| Crystal | Symmetry | System | Functional | Result |
|---|---|---|---|---|
| TiTaRe2Mo2 | Imm2 | at 20 GPa | DFT-PBEsol | cell volume per atom 15.2 Å³/atom |
| FeCoPdNi | P2/m | +1% biaxial strain in the (001) plane | DFT-PBEsol | density of states within about 0.2 eV of the Fermi energy 0.946 states/eV per atom; mean Fermi speed 3.114 10⁵ m/s; spin polarization around the Fermi energy -68.18 %; largest atomic spin magnetic moment 2.820 Bohr magnetons; strain energy 3.098 meV atom⁻¹; direction-averaged in-plane stress σip (positive for tension) 4.317 GPa |